DFT results

| formula | symmetry | system | functional | remark | result | measured |
|---|---|---|---|---|---|---|
| fluorite-type SiO₂ | - | - | GGA-PBE | - | energy of formation -1.51 eV per atom | SiO2 (alpha, P3121): formation enthalpy = -910.94 kJ/mol (298 K) |
| RhIrNiAl | R3m, rhombohedral | - | LDA | - | density of states within about 0.2 eV of the Fermi level 1.327 states/eV per atom | - |
| Pb₆O | P3̄1c, trigonal | -2% isotropic strain within the (0001) plane | GGA-PBE | doubtful | energy relative to the unstrained cell 2.401 meV/atom | - |
| ZrSiC₂ | P3m1, trigonal | - | GGA-PBE | - | mean electron mass 0.57 electron masses | - |
| Sn₄S₂TeSe | Pm, monoclinic | +2.4% isotropic strain within the (001) plane | GW (G₀W₀@PBE) | - | calculated smallest direct gap 1.141 eV | - |
| Cu₂CdSnO₄ | P3̄m1, trigonal | under an applied pressure of 4 GPa | r²SCAN | - | calculated band gap 0.00 eV | - |
| SnSi9C2 | Cm | - | GFN1-xTB (tight binding) | - | volume 18.3 Å³ per atom | - |
| Pt3Al | Pm-3m | - | GGA-PBEsol | - | elastic constant C44 130.8 GPa; Poisson's ratio (Hill average) 0.314; longitudinal speed of sound in a polycrystal 4.772 km/s; transverse speed of sound in a polycrystal 2.483 km/s; elastic Debye temperature 339.0 K | - |
| In₂Ga₅As₇ | R3m, rhombohedral | +2% isotropic strain within the (0001) plane | PET-OMAD-S (machine-learned potential) | - | volume 25.0 Å³ per atom | - |
| MgPbO2 | P4mm | - | rev-vdW-DF2 | - | bulk modulus 33 GPa | - |
| SnWO₅ | Pm, monoclinic | +1.6% isotropic strain within the (001) plane | GGA-PBEsol | doubtful | mean electron mass 0.56 electron masses | - |
| Na₃HI₂ | P4/mmm, tetragonal | - | GW (G₀W₀@PBE) | - | calculated smallest direct gap 5.799 eV | - |
| rock-salt YN | Fm-3m | +1.6% biaxial strain in the (001) plane, other dimensions held | r²SCAN | - | energy relative to the unstrained cell 8.943 meV/atom; mean in-plane stress, positive in tension 6.114 GPa | - |
| Ba₂TiSnO₆ | Pmm2, orthorhombic | +0.5% isotropic strain within the (010) plane | rigid-ion Morse (force field) | doubtful | energy relative to the unstrained cell 0.523 meV/atom; mean in-plane stress, positive in tension 1.238 GPa | - |
| Mn₂HgSn | Pmmm, orthorhombic | +4.5% isotropic strain within the (100) plane | GGA-PBE | - | calculated band gap 0.00 eV | - |
| Cd₃HgZn₂Te₆ | P3m1, trigonal | under an applied pressure of 3 GPa | GGA-PBEsol | - | calculated band gap 0.36 eV | - |